Computed values

the reaction Ta(NH3)F* → Ta(NH2)F* + H* on N-terminated ε-TaN(10-11) by optB88-vdW//rev-vdW-DF2 (remark: the same calculation in rev-vdW-DF2 missed its lab check) => energy barrier for the surface reaction from the adsorbed initial state 0.62 eV
N-precovered Ru(0001) (5.9 N per nm²) with adsorbed RuF, 1.02 nm² cell by r2SCAN+rVV10//rev-vdW-DF2 (remark: the same calculation in rev-vdW-DF2 missed its lab check on clean surfaces) => reaction energy of formation from solid ruthenium, gaseous HF and gaseous H2 0.84 eV, weakening of adsorption relative to the clean surface (positive if weaker) 0.67 eV
Si(100)-2×1 with the dangling bond of every dimer atom saturated by one F, etch step (*Si)2(*SiF)Si• + CF3I(g) → (*Si)2(*SiF)SiI + CF3(g) (the dangling bond taking I from CF3I), 1.18 nm² cell by RPBE//r2SCAN+rVV10 (remark: not checked against measurements) => overall reaction energy (isolated reactants to isolated products) -0.34 eV, ΔE_rxn from isolated reactants to adsorbed products (before desorption) -0.26 eV, desorption energy E_des of the volatile product -0.07 eV
free-standing (100) slab of polar orthorhombic (Pca21) HfO2 with 6 cation layers, polar axis c, with 2 NH3 taken up on each face per 25 Å² cell by r2SCAN+rVV10 (remark: not checked against measurements; it may have no barrier to the lower form; only metastable) => effective coordination number in cation layer 1 from the surface, averaged over both faces 6.5, effective coordination number in cation layer 2 from the surface, averaged over both faces 6.7, effective coordination number in cation layer 3 from the surface, averaged over both faces 6.8
H at the Σ9 (221)[1-10] symmetric tilt grain boundary in fcc Rh, 1.15 solute atoms per nm² by DFT-r2SCAN (remark: this method missed its lab check) => solute segregation energy from its most stable site in bulk Rh to the most favourable segregation site (negative for exothermic segregation) -0.34 eV
gas-phase bond fission of BCl3(AsH3) yielding BCl2(AsH3) + Cl by B2GP-PLYP-D3(BJ)//ωB97X-D3(BJ) (remark: not checked against measurements) => ΔE_diss(0 K) 4.58 eV
a-InGaZnO4 cooled at a rate of 3 × 10¹² K/s, O atom (bonded to 1 In, 1 Ga and 1 Zn; 3.20 Å from the defect) at interstitial H (charge -1; as a hydroxyl; nearest metals In at 2.3 Å, Ga at 2.5 Å, In at 2.5 Å, Ga at 2.8 Å and Zn at 3.0 Å) by DFT-r2SCAN (remark: such values missed their lab check; a learned potential made the glass; metals trap two of the electrons, and in HSE06 such forms are almost never as stable as charge +1) => oxygen-17 quadrupolar coupling C_Q 5.61 MHz, electric-field-gradient (EFG) asymmetry η 0.56
proton dissociation step [VO(H2O)5]^2+ <=> [VO(OH)(H2O)4]^+ + H^+ in water by ωB97M-V/C-PCM//B3LYP-D4 with no outer waters and a literature proton hydration energy (remark: the same calculation in ωB97M-V/SMD missed its lab check) => pKa value at 25 °C -4.8
YF3(010), reaction Y* + 3 F* + 2 H2(g) → Y vacancy + YH2F(g) + 2 HF(g) at a top Y atom (originally bonded to 8 F), 1.66 nm² cell by HSE06-D3(BJ)//r2SCAN+rVV10 (remark: r2SCAN+rVV10 missed its lab check on which materials etch) => overall ΔE per removed atom 10.53 eV
electron-impact ion-pair formation from gas-phase GaFCl2 giving GaFCl⁺ and Cl⁻ by CCSD(T)//ωB97X-D3(BJ) (remark: not checked against measurements) => thermochemical reaction threshold ΔE(0 K) 9.26 eV
model native oxide of Cu: Cu2O(100), bridging OH coverage 5.6 per nm², reaction Mo(NMe2)4 → Mo(NMe2)3* + NMe2* (with further changes of bonds; Mo(NMe2)4 = tetrakis(dimethylamido)molybdenum), 1.43 nm² cell by r2SCAN+rVV10 (remark: not checked against measurements; other bonds change too) => ΔEr for forming the adsorbed products from the non-interacting reactants -1.61 eV
α-cristobalite SiO2(101) surface with 4.9 single silanol groups per nm², C atom (in C6H20HfN3O3Zr; bonded to 3 H and N; one of 6 alike) of the adsorbed product of the step Hf-O-H* + Zr(NMe2)4 → Hf-O-Zr(NMe2)3* + HNMe2 (earlier: HfCl4 binds at O-H and loses Cl as HCl, then H2O replaces the grafted group's Cl with OH, releasing HCl (three times)), coverage 0.61 per nm² by HSE06 ΔSCF on r2SCAN+rVV10 geometries (remark: not checked against measurements; the product may have lower forms) => C 1s CLS (reference: C coordinated to 3 H and 1 N in a free Zr(NMe2)4 molecule) -0.22 eV